Calculated properties

BaSrCaAg3O6 in Cm / HSE06 / E_form -1.36 eV/atom
Pb3 Se1 Sn3 Te5 in C2/m / r²SCAN (remark: doubtful: it includes the strain energy of another functional's geometry) / E_form -0.40 eV/atom
Pb3 S1 Se2 Te1 Zn1 in Amm2 / PBEsol / E_form -0.40 eV/atom
Cu1 Ge2 Ir1 La1 in I4̄m2 / r²SCAN / E_form -0.64 eV/atom
TaMo2S3Se3 in Cm, sheet, 1 layer / r²SCAN-L (remark: doubtful: it includes the strain energy of another functional's geometry) / E_form -0.89 eV/atom
Hf1 N3 Y2 in P3̄m1 / PBEsol / E_form -1.90 eV/atom
Cd3 Mg2 S3 Se2 in Imm2 / vdW-DF-cx (remark: doubtful: it includes the strain energy of another functional's geometry) / E_form -0.93 eV/atom
Ag2 Au3 in I4/mmm / PET-OMat-S (machine-learned potential) / E_form -0.06 eV/atom
Bi1 Ga2 Sn2 in P4/mbm / PBEsol / E_form 0.04 eV/atom
SrRuIrGa2 in I-4m2 / PBEsol / E_form -0.36 eV/atom
N2 S2 Sr5 in C2/m / HSE06 / E_form -1.24 eV/atom
Al5P3Sb2 in Imm2 / PBEsol / E_form -0.34 eV/atom